DFT results

formula	case	method	remark	nuclear quadrupole coupling constant C_Q of ¹⁷O [MHz]
amorphous InGaZnO$_4$ with a low mass density of 5.24 g cm⁻³	O atom (bonded to 2 In, 1 Ga and 1 Zn; 2.79 Å from the defect) at interstitial H (charge -1; as a hydroxyl; nearest metals In at 2.5 Å, In at 2.7 Å, Zn at 2.8 Å, In at 2.8 Å and In at 3.1 Å)	HSE06 on r2SCAN geometries	such values missed their lab check; a learned potential made the glass; metals trap two of the electrons, and in HSE06 such forms are almost never as stable as charge +1; includes a lasting rearrangement of the glass	2.87